rhombohedral AlCuPdBa (R3m) by WC -> density of states within about 0.2 eV of the Fermi energy 0.592 states/eV per atom, Fermi-surface average of v<sub>F</sub> 4.975 10⁵ m/s
Bi2AsP5S12 (Pm) by GLLB-SC -> calculated E<sub>g</sub> 0.96 eV